Computed values

Calculations on a 5-layer stack of BN in Ab Bc Ab Ba Ac stacking (sites labeled bottom to top, uppercase for anions and lowercase for cations) with DFT-LDA (remark: not checked against measurements) yield a VBM energy with the top-side vacuum level set to zero of -5.984 eV and a vacuum-aligned CBM (top-side vacuum reference) of -1.828 eV.
Calculations on Ni adatom on a freestanding 2H-MoTe₂ monolayer with rev-vdW-DF2 (remark: the same atoms are lower as another defect; not checked against measurements) yield an E^f[D^0] with fcc Ni as the Ni reservoir of 1.76 eV.
With r2SCAN+rVV10, we obtain for the reaction N-H* + Ta(NtBu)(NMe2)3 → N-Ta(NtBu)(NMe2)2* + HNMe2 (Ta(NtBu)(NMe2)3 = (tert-butylimido)tris(dimethylamido)tantalum) on a-Si₃N₄ with an areal density of 4.3 per nm² for NH₂ and 4.3 per nm² for NH (slab cell with a surface area of 1.16 nm²) (remark: its edge-sharing tetrahedra may be unusually reactive; one patch of a glass that a learned potential made; the slab has a lower form) a length of the new Ta-N bond in the product of 2.01 Å.
Calculations on a vacant O site with H and F introduced, near the interface of amorphous HfO₂ on amorphous InGa₃Zn₂O₈ (in the amorphous InGa₃Zn₂O₈, 0.7 Å away from interface 1) with hybrid DFT (HSE06) (remark: one site in one model; the passivant doesn't stay bonded at the defect) yield a total spin magnetization in charge state 0 of 0.00 Bohr magnetons.
Calculations on an interstitial La atom in 4H-carborundum (at the global minimum of its migration energy profile) with DFT (r2SCAN) (remark: not checked against measurements) yield a minimum principal component of the elastic dipole tensor, charge state +3, Fermi level at the valence band maximum (positive for expansion) of 20.1 eV, an intermediate principal value of the elastic dipole tensor (positive = expansive) for charge state +3, Fermi level at the VBM of 46.2 eV and a largest principal elastic dipole component, q = +3, Fermi level referenced to and set at the VBM (positive sign for lattice dilation) of 48.7 eV.
With DFT (r2SCAN), we obtain for Nb,N-codoped t-ZrO₂ (P42/nmc) with 6.25% Nb on the cation sublattice and 3.12% N on the anion sublattice (no applied stress, one SQS realization with cell contents Zr₃₀Nb₂O₆₂N₂) (remark: not checked against measurements) a minimum pseudocubic lattice parameter of 5.091 Å, an intermediate pseudocubic lattice constant of 5.092 Å and a largest pseudocubic lattice parameter of 5.237 Å.
Calculations on A15 Mo3Os (Pm-3n) (r2SCAN structure) with r2SCAN+SOC yield a resistivity–mean free path product, constant-λ approximation of 9.25 ×10⁻¹⁶ Ω m².
With HSE06 on r2SCAN geometries, we obtain for an In atom (bonded to 6 O at 2.12 to 2.34 Å) (the higher in coupling of 2 such) in amorphous In-Ga-Zn oxide (In:Ga:Zn = 2:2:1) (defect-free, quenched sample 7) (remark: such values missed their lab check, which had only other elements; a learned potential made the glass) a ¹¹⁵In nuclear quadrupole coupling constant (C_Q) of 172 MHz.
With PBEsol on HSE06 geometries, we obtain for an O vacancy with added F (charge +1; 0.9 Å into the amorphous Al2O3 from the interface; nearest its centre are F at 0.0 Å, Al at 1.8 Å and Al at 1.8 Å) in a stack of a-Al₂O₃/β-Ga₂O₃(-201) (remark: atoms' shifts narrowly missed their lab check; one small model of the interface; the glass has partly ordered) an initial-state ΔBE(Al 2p) due to the defect (avg. of 2 atoms, 1.8 Å from defect center) of 0.95 eV, an initial-state shift in the 2p binding energy of one aluminum atom caused by the defect centered 2.6 Å away of 0.49 eV, an initial-state shift in the 1s binding energy of one oxygen atom caused by the defect centered 2.6 Å away of 0.49 eV, a defect-induced O 1s XPS binding energy shift in the initial-state approximation, averaged over the 2 atoms forming the lower-valued of 2 sets located 2.7 Å from the center of the defect of 0.36 eV, a defect-induced ΔE_B(O 1s) (initial state, one atom 2.7 Å from the defect center, higher of 2 distinct values there) of 0.49 eV and an initial-state contribution to the defect-induced O 1s binding-energy shift ΔE_B of an individual atom 2.8 Å from the defect center (algebraically lower of 2 distinct shifts at that distance) of 0.44 eV.
Calculations on tetragonal (P42/nmc) HfO2 with Tm on 12.5% of the cation sites and compensating vacancies on 3.12% of the O sites (stress-free, one quasi-random Hf28Tm4O62 cell) with DFT (r2SCAN) (remark: not checked against measurements; the tetragonal cell is distorted, and is tetragonal only on average; nearer to cubic than to tetragonal) yield a minimum pseudocubic lattice parameter of 5.118 Å, an intermediate pseudocubic lattice constant of 5.120 Å and a largest pseudocubic lattice parameter of 5.126 Å.
Calculations on the band of the bend of SiH bonded to Si (one mode per cell) at the reacting site after the step Si2H5* → SiH* + SiH4(g) (at two bonded surface atoms (Si-Si2H5 and Si-H)) on otherwise H-covered Si(110) (1.3 nm² cell) with r2SCAN+rVV10 (remark: the product may have lower forms) yield a harmonic vibrational wavenumber ν̃ of 556 1/cm and a harmonic band position after H → D exchange of 425 1/cm.
With r2SCAN-D4//ωB97X-D3(BJ), we obtain for the gas-phase dissociative electron attachment e⁻ + W(CO)5(CNMe) → W(CO)5⁻ + CNMe (CNMe: methyl isocyanide) (remark: not checked against measurements) a thermodynamic energy threshold E_thr at 0 K of -0.12 eV.
With HSE06-D3(BJ)//r2SCAN+rVV10, we obtain for the reaction 2 As (top layer) → As2(g) + a dimer vacancy (desorption of a group V dimer) at the two atoms of one dimer (bare As and bare As) on clean GaAs(001)-β2(2×4), strained by −3.0% in its plane (the dimer is a top one, 2.40 nm² cell) (remark: not checked against measurements; for the first to leave a perfect terrace) a ΔE_rxn (separated products) of 3.92 eV.
With rev-vdW-DF2 on r2SCAN+rVV10 geometries, we obtain for one In atom on free-standing monolayer 1H-MoS2 with two neighbouring S vacancies in the upper face (remark: not checked against measurements) a through-sheet diffusion barrier from above, starting at the landing site of 4.95 eV and a permeation barrier through the sheet from the lower side, relative to the adsorption site where the atom lands of 4.63 eV.
With rev-vdW-DF2, we obtain for the surface reaction BHOCH(CH₂N(CH₃)₂)(CH₃)(ads) → dmap(ads) + BH(ads) on Cu(111) (dmap: 1-dimethylamino-2-propoxide) a breaking B-O bond distance at the TS of 2.16 Å, a rigid-slab imaginary frequency at the first-order saddle point, given as a positive number of 297 1/cm, a net adsorbate charge at the transition state from Bader analysis of -0.47 e and a ZPVE correction to the forward barrier height of -0.05 eV.
Calculations on gaseous Al(allyl)Me2⁺ (doublet, cation of: (allyl)dimethylaluminium) with ωB97X-D3(BJ) yield a ZPE of 3.832 eV.
With ωB97M-V//ωB97X-D3(BJ), we obtain for gaseous B(NHMe)2 (name: bis(methylamido)boron) (remark: not checked against measurements) an EA_ad of 0.17 eV.
With optB88-vdW//rev-vdW-DF2, we obtain for the reaction Ru(tmm)(CO)3* → Ru(tmm)(CO)2* + CO* on Ru(10-11) (tmm: trimethylenemethane) (remark: the same calculation in rev-vdW-DF2 missed its lab check; the saddle is mainly another motion than the bond's breaking) a forward activation barrier from the adsorbed reactant of 0.14 eV and an apparent activation energy relative to the gas-phase reactant of -3.87 eV.
With DFT (r2SCAN), we obtain for an interstitial Co in p-OSG (SiCOH), CH3/Si = 2/3 (mean over the most stable site of each cell) (remark: not checked against measurements; the glass is a bond-switching model) a (+1/+2) double donor level above the valence band of 1.34 eV, a (0/+1) donor level above the valence band of 3.69 eV and a (−1/0) acceptor level above the valence band of 4.96 eV.
Calculations on the reaction Mo(CH2CHCH2)Cp(CO)2* → MoCp(CO)2* + CH2CHCH2* on Mo(321) with rev-vdW-DF2 (remark: this method puts whole depositions too far uphill) yield a ΔE of reaction with adsorbates at infinite separation of -1.09 eV.
Calculations on a recoiling N atom in aluminium nitride (AlN) (P6₃mc, #186) (wurtzite phase, primary knock-on atom with 4 Al nearest neighbors, 192-atom simulation cell, T = 0 K, initial velocity ~3° from antiparallel to the vector to one of them, 68° from the vector to a nearest neighbor and 106° from the c-axis, aimed 1.4 Å wide of the N atom 4.1 Å ahead, one 22.6 eV recoil event) with r2SCAN molecular dynamics yield a displacement of the primary knock-on atom from its lattice site at 2.55 fs of 0.45 Å, a displacement of the primary knock-on atom from its lattice site at 3.83 fs of 0.66 Å, a displacement of the primary knock-on atom from its lattice site at 5.14 fs of 0.87 Å, a displacement of the primary knock-on atom from its lattice site at 7.88 fs of 1.30 Å, a displacement of the primary knock-on atom from its lattice site at 11.63 fs of 1.80 Å and a displacement of the primary knock-on atom from its lattice site at 17.96 fs of 2.53 Å.
Calculations on Ti incorporated on the Zn sublattice in IGZO (ZnInGaO₄) (R3m, #160) with DD-RSH-CAM (remark: a further charge may be stable; this method missed its lab check) yield a highest thermodynamically stable charge state of 2 e and a minimum stable charge state of 0.00 e.
Calculations on interstitial H solute at the Σ5 symmetric tilt grain boundary with boundary plane (210) and tilt axis [001] in L1_2-structured Al₃Sc (solute coverage 0.89 atoms/nm²) with LAK + Landauer transport (remark: the same calculation in r2SCAN missed its lab check on pure metals' clean boundaries; may not be converged) yield an additional specific resistance due to the solute of 0.11 fΩ m², a Sharvin-corrected specific resistance of 1.67 fΩ m², a mean reflection coefficient for electrons of 49.0 % and a ballistic Landauer conductance per unit area of 0.2930 ×10¹⁵ S/m².
Calculations on V_O + 2 H near the a-SiO₂/a-InGaZnO₄ interface (in the amorphous SiO₂, 0.3 Å away from interface 1) with DFT (r2SCAN) (remark: one site in one model; a metastable level in HSE06; the same calculation in HSE06 missed its lab check) yield a +1/0 trap level above the valence band edge of amorphous InGaZnO₄ of 0.13 eV.